First-principles data

Compound; Space group; Functional; Average QTAIM charge of Rb [e]; Average QTAIM charge of Tl [e]; Average QTAIM charge of B [e]; Average QTAIM charge of Cl [e]
B₂Cl₈RbTl; P-3; r2SCAN+rVV10; 0.89; 0.82; 2.05; -0.72